Simulation summary

Co3Mn (110) surface (#47), 4.0 Å thick layer
functional: r²SCAN
remark: doubtful: it includes the strain energy of another functional's geometry
surface energy σ: 1.91 J/m^2

NiCoSi4 (11-20) surface (#166), 7.6 Å thick layer
functional: GGA-PBE
work function: 4.95 eV